DFT results

| formula | system | method | remark | result |
|---|---|---|---|---|
| sandwich of non-crystalline Ta2O5 between TiN(001) slabs (oxygen content raised by 5.2 atoms per nm²) | N atom (bonded to 1 C at 1.39 Å, 2 Ti at 1.99 to 2.27 Å and 1 Ta at 2.21 Å; bonded to the added C; 1.4 Å outside the electrode's outer plane) at C on O's site (in the electrode's outer plane) in a stack | r²SCAN ΔSCF | atoms' shifts narrowly missed their lab check; one small model of the interface; includes a wider rearrangement of the stack; atoms move off their sites | core-level N 1s binding-energy shift (relative to the same atom without the defect) 0.94 eV |
| hydroxylated wurtzite ZnO(10-10) slab with surface densities of 3.0 terminal OH, 3.0 bridging OH and 3.0 H2O per nm² | N atom (in C6H18N3Zr; bonded to 2 C and Zr; one of 3 alike) of the adsorbed product of the step O-H* + Zr(NMe2)4 → O-Zr(NMe2)3* + HNMe2, surface coverage 0.75 nm⁻² | HSE06 ΔSCF on r²SCAN+rVV10 geometries | not checked against measurements; the product may have lower forms | core-level N 1s binding-energy shift (relative to N bonded to 2 C and Zr in gaseous Zr(NMe2)4) -0.71 eV |
| gallium mononitride | Be_{Ga}–Va_{N} center, charge +2, atom: N with 1 Be at 1.69 Å and 3 Ga at 1.95 to 1.98 Å, 1.7 Å from the defect | HSE06 ΔSCF on r²SCAN geometries | such values missed their lab check | core-level N 1s binding-energy shift (relative to the perfect crystal) 0.44 eV |
| aluminium nitride | Al_{N} center, charge +4, atom: N with 5 Al at 1.93 to 2.07 Å, 2.1 Å from the defect | r²SCAN ΔSCF | such values missed their lab check; metastable, as the same atoms form a lower defect | core-level N 1s binding-energy shift (relative to the perfect crystal) 2.65 eV; initial-state part of the N 1s shift (relative to the perfect crystal) 2.96 eV; final-state (screening) part of the N 1s shift (relative to the perfect crystal) -0.31 eV |
| InP(110) (clean surface) | N atom (bonded to 2 C and Hf; one of 2 alike) of intact adsorbed Hf(NMe2)4, surface coverage 0.68 nm⁻² | HSE06 ΔSCF on r²SCAN+rVV10 geometries | not checked against measurements | core-level N 1s binding-energy shift (relative to N bonded to 2 C and Hf in gaseous Hf(NMe2)4) -0.12 eV |
| Si3N4 on the polar faces of Al0.25Ga0.75N | N atom (bonded to 2 Al at 1.76 to 1.83 Å and 1 Ga at 1.89 Å; 2.8 Å from the defect's centre; 1.2 Å into the Al0.25Ga0.75N from the interface at the N face (000-1) of Al0.25Ga0.75N) at an N vacancy (charge +3; 3.3 Å into the Al0.25Ga0.75N from the interface at the N face (000-1) of Al0.25Ga0.75N) in a stack | PBEsol ΔSCF on HSE06 geometries | atoms' shifts narrowly missed their lab check; one small model of the interface; not converged with the cell's size | core-level N 1s binding-energy shift (relative to the mean line inside the Al0.25Ga0.75N without the defect) -0.20 eV; initial-state part of the N 1s shift (relative to the mean line inside the Al0.25Ga0.75N without the defect) -0.10 eV |
| HfO2 on GaN(0001) | N atom (bonded to 3 Ga at 1.85 to 1.86 Å; 0.0 Å from the defect's centre; 1.1 Å into the GaN from the interface at the N face (000-1) of GaN) at an N dangling bond (backed by three Ga) (charge -1; 1.1 Å into the GaN from the interface at the N face (000-1) of GaN) in a stack | HSE06 ΔSCF | atoms' shifts narrowly missed their lab check; one small model of the interface | core-level N 1s binding-energy shift (relative to the mean line inside the GaN without the defect) -1.79 eV |
| bare, unpassivated NiSi(010) (space group No. 62, Pnma setting, b shortest) | N atom (bonded to 2 H and C, and to Si of the surface) of intact adsorbed tBuNH2, surface coverage 0.89 nm⁻² | PBEsol ΔSCF on r²SCAN+rVV10 geometries | not checked against measurements; the thin slab distorts; the surface is metastable, as it has a lower form | core-level N 1s binding-energy shift (relative to N bonded to 2 H and C in gaseous tBuNH2, after adding the adsorbate-free surface's work function) 0.72 eV |
| sinoite (disilicon dinitride oxide) | P_{Si}–P_{Si} center, charge -2, atom: N with 1 P at 1.53 Å and 1 Si at 1.65 Å, 1.5 Å from the defect | r²SCAN ΔSCF | such values missed their lab check | core-level N 1s binding-energy shift (relative to the perfect crystal) -2.52 eV; initial-state part of the N 1s shift (relative to the perfect crystal) -2.51 eV; final-state (screening) part of the N 1s shift (relative to the perfect crystal) -0.01 eV |
| Ir(111), with a quarter layer of O in fcc hollows (2×2) | N atom (bonded to 2 H and C, and to Ir of the surface; donating 2 H bonds to O) of intact adsorbed tBuNH2, coverage 0.98 per nm² | PBEsol ΔSCF on r²SCAN+rVV10 geometries | not checked against measurements | core-level N 1s binding-energy shift (relative to N bonded to 2 H and C in gaseous tBuNH2, after adding the adsorbate-free surface's work function) 0.48 eV |
| β-Si3N4(0001) termination carrying 6.0 NH2 + 6.0 NH per nm² | N atom (in C4H12N2Sb; bonded to 2 C and Sb; one of 2 alike) of the adsorbed product of the step N-H* + Sb(NMe2)3 → N-Sb(NMe2)2* + HNMe2, surface coverage 0.67 nm⁻² | PBEsol ΔSCF on r²SCAN+rVV10 geometries | not checked against measurements; the product may have lower forms; less sure, as electrons probably drifted into a level that the hole pulls down | core-level N 1s binding-energy shift (relative to N bonded to 2 C and Sb in gaseous Sb(NMe2)3) -1.07 eV |
| α-cristobalite SiO2(101) surface with 2.4 OSi(CH3)3 and 2.4 OH groups per nm² | N atom (in a molecule with no bond to the surface; bonded to 2 C and Zr; one of 4 alike) of intact adsorbed Zr(NMe2)4, surface coverage 0.61 nm⁻² | PBEsol ΔSCF on r²SCAN+rVV10 geometries | not checked against measurements; one of several forms of this termination | core-level N 1s binding-energy shift (relative to N bonded to 2 C and Zr in gaseous Zr(NMe2)4) -0.83 eV |